Computed values

Q: What does HSE06 on r2SCAN geometries give for a Zn atom (bonded to 4 O; 3.00 Å from the defect) at interstitial H (charge -1; as a hydroxyl; nearest metals Ga at 2.4 Å, In at 2.6 Å, In at 2.6 Å, Zn at 3.0 Å and Ga at 3.2 Å) in amorphous InGaZnO4 cooled from the melt at 270 K/ps (remark: such values missed their lab check; a learned potential made the glass; it may ionize in a larger cell; metals trap two of the electrons, and in HSE06 such forms are almost never as stable as charge +1; includes a lasting rearrangement of the glass)?
A: The ⁶⁷Zn C_Q is 19.7 MHz.